Simulation summary

| compound | space group | system | theory | remark | result |
|---|---|---|---|---|---|
| Zr2CN | R-3m, no. 166 | (11-20) face, thickness t = 8.2 Å | PBEsol | - | average DOS within approximately ±0.2 eV of the Fermi level 0.264 states/eV per atom |
| CoRh | R-3m, no. 166 | - | PBEsol | - | average DOS within approximately ±0.2 eV of the Fermi level 1.509 states/eV per atom; mean Fermi velocity ⟨vF⟩ 3.426 10⁵ m/s; spin polarisation in the vicinity of the Fermi level -29.49 %; largest local spin magnetic moment μ_spin 1.872 μB |
| TiS | - | (11-20) slab, t ≈ 11 Å, outermost S atoms replaced with Se | PW91 | - | average DOS within approximately ±0.2 eV of the Fermi level 0.548 states/eV per atom; spin polarisation in the vicinity of the Fermi level 15.36 %; largest local spin magnetic moment μ_spin 0.776 μB |
| Ga2RuLi | Fm-3m, no. 225 | (110) face, thickness t = 4.3 Å | optB88-vdW | - | average DOS within approximately ±0.2 eV of the Fermi level 0.570 states/eV per atom |
| KNaGe7 | P3m1 | (11-20) surface, 6.3 Å film | r²SCAN | doubtful | average DOS within approximately ±0.2 eV of the Fermi level 0.124 states/eV per atom |
| PbTl3 | P63/mmc, no. 194 | - | LDA | - | average DOS within approximately ±0.2 eV of the Fermi level 0.491 states/eV per atom |
| Fe2AlB2 | Cmmm | (100) surface, 5.8 Å film | PBEsol | - | average DOS within approximately ±0.2 eV of the Fermi level 0.791 states/eV per atom; spin polarisation in the vicinity of the Fermi level -18.09 %; largest local spin magnetic moment μ_spin 1.115 μB |
| CrWSi4 | Cmmm, no. 65 | (100) face, thickness t = 6.7 Å | PBE | doubtful | average DOS within approximately ±0.2 eV of the Fermi level 0.783 states/eV per atom |
| TaN | - | (11-20) slab, t ≈ 10 Å, outermost Ta atoms replaced with Mo | PBE | - | average DOS within approximately ±0.2 eV of the Fermi level 0.463 states/eV per atom |
| ZrSi2-type HfGe2 | - | - | PBE | - | average DOS within approximately ±0.2 eV of the Fermi level 0.268 states/eV per atom |
| IrRuO4 | Cmmm, no. 65 | (010) face, thickness t = 6.3 Å | LDA | - | average DOS within approximately ±0.2 eV of the Fermi level 0.618 states/eV per atom |
| NbSi2 | - | (0001) slab, t ≈ 9 Å, outermost Nb atoms replaced with Mo | PBEsol | - | average DOS within approximately ±0.2 eV of the Fermi level 0.621 states/eV per atom |
| Sn2CuAu | Pnnm, no. 58 | (100) face, thickness t = 10.5 Å | PBEsol | doubtful | average DOS within approximately ±0.2 eV of the Fermi level 0.419 states/eV per atom |
| PtIrO4 | Cmmm, no. 65 | (010) face, thickness t = 9.7 Å | PBE | - | average DOS within approximately ±0.2 eV of the Fermi level 0.603 states/eV per atom |
| Ge3C | P-6m2, no. 187 | - | PBE | - | average DOS within approximately ±0.2 eV of the Fermi level 0.257 states/eV per atom |
| Fe2NiO3 | - | (001) film, about 13 Å thick, with Cr for the outermost Fe | PBE | doubtful | average DOS within approximately ±0.2 eV of the Fermi level 0.661 states/eV per atom; spin polarisation in the vicinity of the Fermi level -6.42 % |
| MoNb | - | (100) slab, t ≈ 8 Å, outermost Mo atoms replaced with W | PBEsol | doubtful | average DOS within approximately ±0.2 eV of the Fermi level 1.123 states/eV per atom |
| VSc2N3 | - | (10-10) slab, ~8 Å slab cut parallel to {211} of the cubic parent structure, with In occupying the outermost Sc sites | r²SCAN | - | average DOS within approximately ±0.2 eV of the Fermi level 0.186 states/eV per atom; spin polarisation in the vicinity of the Fermi level 28.43 %; largest local spin magnetic moment μ_spin 1.124 μB |
| NiPtSi2 | Pmn21, no. 31 | (100) face, thickness t = 3.5 Å | PBEsol | - | average DOS within approximately ±0.2 eV of the Fermi level 0.532 states/eV per atom |
| B2 PdMn | - | (110) face, thickness t = 4.3 Å | r²SCAN | not the ground state | average DOS within approximately ±0.2 eV of the Fermi level 0.340 states/eV per atom; spin polarisation in the vicinity of the Fermi level -26.39 %; largest local spin magnetic moment μ_spin 4.243 μB |
| SnPb | Pmma, no. 51 | - | PBE | - | average DOS within approximately ±0.2 eV of the Fermi level 0.176 states/eV per atom |
| NiSi | - | (100) slab, around 8 Å in thickness | PBE | - | average DOS within approximately ±0.2 eV of the Fermi level 0.578 states/eV per atom |
| Zn3SiSe | P3m1, no. 156 | 2D sheet, N = 2 layers | LDA | - | average DOS within approximately ±0.2 eV of the Fermi level 0.188 states/eV per atom |
| RhMo | P-6m2, no. 187 | (11-20) face, thickness t = 6.9 Å | PBEsol | - | average DOS within approximately ±0.2 eV of the Fermi level 1.234 states/eV per atom |
| alpha-Ta2C | P-3m1 | (10-10) surface, 8.0 Å film | PBEsol | - | average DOS within approximately ±0.2 eV of the Fermi level 0.824 states/eV per atom |
| TaTiCN | R3m, no. 160 | - | LDA | - | average DOS within approximately ±0.2 eV of the Fermi level 0.329 states/eV per atom; mean Fermi velocity ⟨vF⟩ 6.756 10⁵ m/s |
| body-centered cubic K | - | - | r²SCAN | - | average DOS within approximately ±0.2 eV of the Fermi level 0.685 states/eV per atom; mean Fermi velocity ⟨vF⟩ 9.033 10⁵ m/s |
| CoTiZrSi2 | I-4m2, no. 119 | (100) face, thickness t = 3.8 Å | PBEsol | - | average DOS within approximately ±0.2 eV of the Fermi level 0.942 states/eV per atom; largest local spin magnetic moment μ_spin 0.000 μB |
| FeB-type MnB | Pnma, no. 62 | (001) face, thickness t = 8.1 Å | r²SCAN | - | average DOS within approximately ±0.2 eV of the Fermi level 0.498 states/eV per atom; spin polarisation in the vicinity of the Fermi level -1.14 %; largest local spin magnetic moment μ_spin 3.147 μB |
| CoLiAs | P4/nmm, no. 129 | - | r²SCAN | - | average DOS within approximately ±0.2 eV of the Fermi level 0.666 states/eV per atom |
| Si3CGe2 | Imm2 | (100) surface, 5.5 Å film | PBE | - | average DOS within approximately ±0.2 eV of the Fermi level 0.401 states/eV per atom |
| PdCo6 | C2/m, no. 12 | (100) face, thickness t = 11.8 Å | PBEsol | - | average DOS within approximately ±0.2 eV of the Fermi level 1.163 states/eV per atom; spin polarisation in the vicinity of the Fermi level -77.05 %; largest local spin magnetic moment μ_spin 2.002 μB |